Q: What does r²SCAN give for the Cu_Cd defect in MgCd₂ZnO₄ [C2/m, monoclinic] (sublattice concentration 1/8)?
A: The calculated maximum bandgap in the neighbourhood of the Fermi energy is 0.745 eV and the calculated occupied-unoccupied gap is 0.745 eV.

Task: estimate the PBEsol result for the Nb_V defect in CaV₂O₅ [Pmmn, orthorhombic] (12.5% Nb doping) (remark: not the ground state; doubtful: the moment doesn't fit the electron count, so bands are partly filled on this k-mesh).
Answer: calculated maximum bandgap in the neighbourhood of the Fermi energy 2.035 eV and calculated occupied-unoccupied gap 0.000 eV

Q: What does PBEsol give for LuSc₃H₄O₄Se₄ [Cm, monoclinic]?
A: The formation energy from the elements is -1.9 eV atom⁻¹.

Q: What does LDA give for the (110) surface of Cu2HgGeS2Te2 [Fmm2] (5.8 Å film)?
A: The calculated lowest direct bandgap is 0.623 eV.